Calculated properties

crystal	case	method	result
aqueous [Ru(C2O4)(H2O)4]	octahedral, singlet, ligand bound by 2 carboxyl O; ligand, in any protonation state: oxalate	B3LYP-D4/C-PCM with 12 explicit outer waters	mean ruthenium–carboxyl oxygen bond length 2.087 Å; average Ru–OH₂ bond length 2.155 Å; no. of H-bonds donated to outer H₂O 8; number of HOH···solute hydrogen bonds from the outer waters 5
monocation [Ru(C5H8NO4)(OH)(H2O)3]⁺ in water solution	octahedral, doublet, ligand bound by 1 amine N and 1 carboxyl O, protonated at carboxyl O; ligand, in any protonation state: L-glutamate	B3LYP-D4/C-PCM with 12 explicit outer waters	mean ruthenium–carboxyl oxygen bond length 2.011 Å; average Ru–N(amine) bond length 2.071 Å; ⟨r(Ru–OOH)⟩ 1.960 Å; average Ru–OH₂ bond length 2.128 Å; no. of H-bonds donated to outer H₂O 7; number of HOH···solute hydrogen bonds from the outer waters 7
monocation [Ru(C4H3O4)(OH)(H2O)4]⁺ in water solution	octahedral, doublet, ligand bound by 1 carboxyl O, protonated at carboxyl O; ligand, in any protonation state: maleate	B3LYP-D4/C-PCM with 12 explicit outer waters	mean ruthenium–carboxyl oxygen bond length 2.094 Å; ⟨r(Ru–OOH)⟩ 1.955 Å; average Ru–OH₂ bond length 2.078 Å; no. of H-bonds donated to outer H₂O 7; number of HOH···solute hydrogen bonds from the outer waters 3